{"compound": "orthorhombic Ga2NiY", "space_group": "Cmcm", "system": "crystal structure from r2SCAN, cell edges a, c, b in order of increasing length", "method": "PBEsol + Boltzmann transport with a constant mean free path", "remark": "the same calculation in r2SCAN missed its lab check; so anisotropic that a polycrystal's value can lie far from the mean", "apparent carrier concentration from the magnitude of the mean Hall coefficient at 295 K [×10²² cm⁻³]": 2.54, "295 K Hall mobility per nm of MFP [cm²/(V s)]": 1.40}